Simulation summary

Compound  Symmetry  System  Functional  Remark  Result
EuAl2Si2  P-3m1  -  r2SCAN+rVV10  -  largest on-site spin moment 6.445 μB
In$_{2}$SeS  P3m1, no. 156  P3m1 order with 33% unlike pairs  PBE+D3(BJ)  -  volume per atom 27.9 Å3/atom
TiSn3S8  R-3m  -  r²SCAN  -  length of lattice vector a 7.371 angstrom; length of lattice vector c 17.49 angstrom; density 3.998 g/cm³; avg. NN distance r$_{NN}$ 2.511 angstrom; shortest Sn nearest-neighbour distance 2.570 angstrom; largest Sn–ligand distance in the first coordination shell 2.571 angstrom
InScMn$_{2}$O$_{6}$  P-3m1, no. 164  spins alternating (0001) planes  PBE  -  magnetic moment 0.00 Bohr magnetons per atom
CsCl-type RuSi  -  -  PBE  -  aggregate compressional wave velocity V$_{P}$ 6.807 km/s; transverse sound velocity v$_{t}$ of the polycrystalline aggregate 3.501 km/s; θ$_{D}$^el 500.8 K
Ti$_{3}$VWC$_{5}$  R3m, no. 160  -  PET-OMAD-S (machine-learned potential)  -  isotropic shear modulus μ (Hill approximation) 159.9 GPa; E$_{VRH}$ 401.8 GPa; elastic tensor component C$_{11}$ 482.4 GPa; elastic tensor component C$_{12}$ 152.8 GPa; elastic tensor component C$_{13}$ 190.7 GPa; elastic tensor component C$_{33}$ 442.2 GPa
TlInSeTe  Ima2, no. 46  -1% biaxial strain in the (010) plane  PET-OMAD-S (machine-learned potential)  -  volume per atom 29.2 Å3/atom
Au$_{3}$Cu$_{2}$Ag$_{3}$  P-4m2, no. 115  +1.5% biaxial strain in the (001) plane  PBE  doubtful: the k-mesh, or the interpolation on it, may be too coarse  average DOS within approximately ±0.2 eV of the Fermi level 0.307 states/eV per atom
GeBi3SbSe7  P3m1  -  optB88-vdW  doubtful: the gap is so narrow that the bands may be inverted  electron effective mass m* 0.13 m_e
NbW  Cmmm  -  PET-OMat-S (machine-learned potential)  without LO-TO splitting  maximum zone-center phonon frequency (no LO-TO splitting) 218 cm^-1
Pt$_{2}$Ru$_{3}$  I4/mmm, no. 139  -  SevenNet-0 (machine-learned potential)  -  volume per atom 14.9 Å3/atom
InB$_{2}$P$_{3}$  Imm2, no. 44  -  PBEsol  -  volume per atom 15.1 Å3/atom